Computed values

[r²SCAN] La12BiMg3Al5Se27 [P1]: average volume per atom = 27 Å³ per atom
[r²SCAN+rVV10] CsNi30Sn6Te12 [Cmmm]: average volume per atom = 20 Å³ per atom
[r²SCAN+rVV10] AgCN [R3m]: average volume per atom = 17 Å³ per atom
[HSE] TlLa15In15RhO48 [P1]: average volume per atom = 14 Å³ per atom
[GGA-PBEsol] RbTlCa6Nb16O32 [P1]: average volume per atom = 13 Å³ per atom
[r²SCAN] Cs2AgVSe2S2 [Fdd2]: average volume per atom = 33 Å³ per atom
[r²SCAN+U] LiCuWO4 [R-3]: average volume per atom = 14 Å³ per atom
[r²SCAN] CsSc2ThAsTe3 [R3m]: average volume per atom = 31 Å³ per atom
[r²SCAN+rVV10] TmLuO2(O2) [P-1]: average volume per atom = 14 Å³ per atom
[r²SCAN] Ca3V2H4Si2O8 [P-1]: average volume per atom = 12 Å³ per atom
[r²SCAN] Bi4Ga5Rh3O18 [P2]: average volume per atom = 13 Å³ per atom
[r²SCAN] RbCa5Ta2Nb4O19 [Pmc2_1]: average volume per atom = 13 Å³ per atom